We ran r²SCAN on zinc-blende InP [F-43m] and found that its theoretical band-gap energy is 1.04 eV. In experiments on it, the band gap is 1.35 eV (300 K).
When TiN (titanium mononitride) is calculated with PW91, the electronic density of states near the Fermi level (within about 0.2 eV) is 0.427 states/eV per atom and the Fermi velocity averaged over the Fermi surface is 6.981 10⁵ m/s.
We ran GGA-PBE on the Ga2In3As5 (100) surface [I-4m2, no. 119] (film thickness 8.5 Å) and found that its surface energy σ is 0.47 J m⁻².
We ran MACE-MPA-0 (machine-learned potential) on IrPtGe2 [Pmn21] and found that its bulk modulus is 164 GPa.
We ran r2SCAN+D3(BJ) on an ultrathin sheet of WTaS2Te2 [Cm, no. 8] (1 ML) and found that its cleavage energy is 0.52 J m⁻².
We ran optB88-vdW on W3NbTa2C5 [P1, no. 1] and found that its electronic density of states near the Fermi level (within about 0.4 eV) is 0.413 states/eV per atom and its Nb3W3C5–Ta3W3C5 mixing energy (Cm endmembers as reference) is 1.816 meV per atom.
When the Si2CGe (11-20) surface [P3m1, no. 156] (film thickness 6.8 Å) is calculated with GGA-PBEsol, the ionization potential is 4.48 eV.
We ran PET-OMat-S+D3(BJ) (machine-learned potential) on In6Ga2SbAs7 [Amm2, no. 38] and found that its volume per atom is 27.9 Å^3/atom.
We ran GGA-PBEsol on CoFeB2 [Pmc21, no. 26] and found that its electronic density of states near the Fermi level (within about 0.2 eV) is 0.579 states/eV per atom, its spin polarisation near the Fermi level is -63.47 % and its highest spin moment of any atom is 1.011 Bohr magnetons.
We ran r²SCAN on a neutral Ir vacancy in Ru5Ir [R32] (24-atom cell) and found that its average outward displacement of the defect's nearest neighbors is -0.031 Å and its largest displacement of a host atom is 0.052 Å.
When Ge3Si3N8 [C2, no. 5] is calculated with GGA-PBE, the theoretical largest energy gap near the Fermi level is 2.738 eV and the theoretical electronic gap between occupied and empty levels is 2.738 eV.
When a Ge-on-In substitution (GeIn) in SnIn [Pm-3m, no. 221] (1 of 16 replaced) is calculated with DFT-LDA (remark: doubtful), the electronic density of states near the Fermi level (within about 0.4 eV) is 0.428 states/eV per atom.
We ran GGA-PBEsol on the InTi2C (11-20) surface [P63/mmc, no. 194] (film thickness 4.7 Å) and found that its average nearest-neighbor distance is 2.248 Å, its slab thickness between the outermost nuclei is 3.179 Å and its shortest interatomic contact is 1.999 Å.
We ran GGA-PBEsol on the (001) surface of FeB [Pnma] (5.9 Å film) and found that its surface energy σ is 3.28 J m⁻².
When the rock-salt yttrium bismuthide (001) surface [Fm-3m, no. 225] (film thickness 6.3 Å) is calculated with GGA-PBE (remark: doubtful), the electronic density of states near the Fermi level (within about 0.2 eV) is 0.116 states/eV per atom.
We ran GGA-PBE on an Au-on-Rh substitution (AuRh) in Al4CuRh [I422, no. 97] (1 of 4 replaced) and found that its lattice parameter along the a axis is 6.100 Å, its c-axis lattice parameter is 5.019 Å, its mean distance between the dopant and its 10 nearest neighbours is 2.658 Å and its per-atom volume change ΔV/V0 is 1.627 %.
We ran revPBE on Cu2Co [P-3m1, no. 164] and found that its volume per atom is 11.9 Å^3/atom.
When the (010) facet of TiO2 (titania) [Pnma, no. 62] (film thickness 5.6 Å) is calculated with revPBE, the conduction band minimum below the vacuum level is 4.24 eV. As measured, TiO2 (phase not stated) has an electron affinity of 3.9 eV.
We ran DFT-LDA on Sn2GeSiO8 [Cmm2] and found that its theoretical largest energy gap near the Fermi level is 1.726 eV and its theoretical electronic gap between occupied and empty levels is 1.726 eV.
When an ultrathin sheet of Pt3ZrSeS7 is calculated with HSE06@PBE (remark: doubtful), the ionization potential is 6.72 eV.
We ran optB88-vdW on the (010) surface of TaNb [Cmmm] (4.6 Å film) (remark: doubtful: it includes the strain energy of another functional's geometry) and found that its surface energy σ is 2.41 J m⁻².
We ran SevenNet-0 (machine-learned potential) on WNi [P4/mmm, no. 123] and found that its formation energy is -0.03 eV/atom.
We ran GGA-PBE on the (001) facet of ZnWO4 (zinc tungstate) [P2/c, no. 13] (film thickness 10.0 Å) and found that its conduction band minimum below the vacuum level is 4.52 eV.
We ran GGA-PBE on the ZrHfSrBaO6 (100) surface [I-4, no. 82] (film thickness 11.7 Å) and found that its surface energy σ is 1.08 J m⁻².
When an Al-on-Si substitution (AlSi) (site 3 of 8) in Pd2Zr3Hf3Si8 [Pm, no. 6] (dopant: Al, 6.25%) is calculated with r²SCAN, the electronic density of states near the Fermi level (within about 0.4 eV) is 0.359 states/eV per atom.
We ran GGA-PBEsol on an ultrathin sheet of Sn2Ge2TeSe7 and found that its mixing enthalpy ΔH_mix with respect to SnGeSe4 and SnGeTe4 in the same 2D structure is 15.13 meV per atom.
We ran MACE-MPA-0+D3(BJ) (machine-learned potential) on Bi2Sb4Te9 [Cm, no. 8] and found that its bulk modulus is 38 GPa.
We ran GGA-PBE on an As-on-Te substitution (AsTe) (site 2 of 5) in SnGeSb2Te5 [Cm, no. 8] (1 of 20 replaced) and found that its ΔE_sub is 0.92 eV.
We ran GFN1-xTB (tight binding) on a sheet of B6P5N and found that its mean 2D Young's modulus is 137.2 N/m.
When the (110) surface of RuPt4 [I4/mmm] (7.8 Å film) is calculated with GGA-PBE, the average nearest-neighbor distance is 2.661 Å, the slab thickness between the outermost nuclei is 5.804 Å and the shortest interatomic contact is 2.570 Å.
We ran GGA-PBE on an ultrathin sheet of Bi2Sb2S3Te3 and found that its average nearest-neighbor distance is 2.828 Å, its out-of-plane distance between the outermost atoms is 7.219 Å, its lattice parameter along the a axis is 4.199 Å, its lattice constant b is 7.272 Å and its avg. distance from S to its 3 NNs is 2.826 Å.
We ran GGA-PBEsol on a Cl-on-O substitution (ClO) (4-fold site) in Ti2PbSrO6 [P4mm, no. 99] (dopant: Cl, 16.7%) and found that its net magnetic moment of the simulation cell (spin only) is 0.912 Bohr magnetons and its highest spin moment of any atom is 0.609 Bohr magnetons.